Q: What does HSE06@PBE give for zirconium trisulfide (P21/m) (biaxial ε∥ = -2%, (001) plane)?
A: The calculated min. direct gap is 1.980 eV.
In experiments on unstrained ZrS3 (ZrSe3 type, P21/m), the smallest direct gap is 2.57 eV (single crystal, E perpendicular to b, optical absorption).

Q: What does r²SCAN give for Ge5C7 (Cm)?
A: The shortest C–X distance (X in the first shell) is 1.340 Å and the largest C–ligand distance in the first coordination shell is 2.171 Å.

Q: What does GGA-PBEsol give for Rb2MnF6 (Fm-3m) (-1.6% biaxial strain in the (111) plane)?
A: The magnetization M is 0.3 Bohr magnetons per atom.

Task: estimate the HSEsol result for Mo2VWS8 (P-6m2).
Answer: magnetization M 0.1 Bohr magnetons per atom

Q: What does r²SCAN give for AuScZn2 (Fm-3m) (on the lattice of AuAgZn2) (remark: without LO-TO splitting)?
A: The ω_max(Γ) is 264 cm⁻¹.

Task: estimate the SCAN result for Sn2PbSrO6 (I-42m) (remark: doubtful: it includes the strain energy of another functional's geometry).
Answer: ΔEf -2.1 eV per atom

Q: What does MACE-MPA-0 (machine-learned potential) give for Sn3Ag2Au3Pt4 (P-3m1)?
A: The elastic stiffness constant C11 is 148.9 GPa, the elastic stiffness constant C12 is 112.0 GPa, the elastic stiffness constant C13 is 78.73 GPa, the elastic stiffness constant C33 is 64.36 GPa and the elastic stiffness constant C44 is 3.59 GPa.

Task: estimate the PET-OMat-S+D3(BJ) (machine-learned potential) result for pyrite-type magnesium ditelluride.
Answer: GH 25.82 GPa, E_Hill 64.97 GPa, elastic stiffness constant C11 76.07 GPa, elastic stiffness constant C12 29.09 GPa, elastic stiffness constant C44 27.51 GPa and Hill-averaged Poisson ratio 0.258

Q: What does PBE+U give for Cr11RbO17 (R3m)?
A: The volume per atom is 13 Å^3/atom.

Task: estimate the MACE-MPA-0 (machine-learned potential) result for GaInAs2 (P3m1) (fixed InGaP2 cell) (remark: without LO-TO splitting).
Answer: ω_max(Γ) 277 cm⁻¹

Q: What does GGA-PBEsol give for Zn3K2Te4 (P-43m) (at 1 GPa)?
A: The cell length a is 6.739 Å, the mass density is 4.257 g/cm³, the ⟨dNN⟩ is 2.882 Å and the average of the 4 shortest interatomic distances from the Zn site is 2.897 Å.

Task: estimate the DFT-LDA result for NbTaLi2O6 (C2) ((001) plane strained biaxially by -2.25%, remaining dimensions unchanged).
Answer: elastic strain energy 11.42 meV/atom and mean in-plane stress (negative in compression) -7.486 GPa